Calculated properties

Crystal & Case & Method & Remark & Result \\
\hline
2×1 reconstruction of the clean Si(001) surface & reaction Si2H6(g) → Si2H5* + H* (dissociative adsorption; Si2H5 goes to the Ga atom and H to the Si atom) at the two atoms of one dimer (bare Si and bare Ga), 2.36 nm² surface cell & RPBE//r2SCAN+rVV10 & r2SCAN+rVV10 missed its lab check on barriers; one fragment hasn't reached its own site & activation energy from the adsorbed state 0.45 eV; E$_{TS}$ relative to separated reactants 0.53 eV; overall energy barrier (largest rise from any state to a later one) 0.53 eV \\
vacancy-containing ZrO$_{2}$, antipolar o-phase (Pbca), 3.12% of O lattice sites unoccupied without compensation & Zr$_{32}$O$_{62}$ supercell, zero stress & HSE06 on r2SCAN+rVV10 geometries & not checked against measurements & computed bandgap energy (counting any defect levels) 1.92 eV \\